Computed values

Task: estimate the r2SCAN+rVV10 result for the reaction O-H* + SiH(NMe2)3 → O-SiH(NMe2)2* + HNMe2 (SiH(NMe2)3 = tris(dimethylamino)silane) at a full inhibitor layer of (dimethylamino)trimethylsilane (bound by SiMe3(NMe2) + H* → SiC3H9* + C2H7N; 0.7 per nm²) on methylated amorphous SiO2 (a model of SiOCH), with 2.8 Si-CH3 and 1.4 OH per nm² (1.45 nm² cell) (remark: one patch of a glass that a learned potential made; the slab may have a lower form).
Answer: Bader atomic charge of the O atom taking part in the reaction, at the transition state -1.59 e, Bader atomic charge of the H atom taking part in the reaction, at the transition state 0.45 e, Bader atomic charge of the Si atom taking part in the reaction, at the transition state 3.08 e and Bader atomic charge of the N atom taking part in the reaction, at the transition state -1.31 e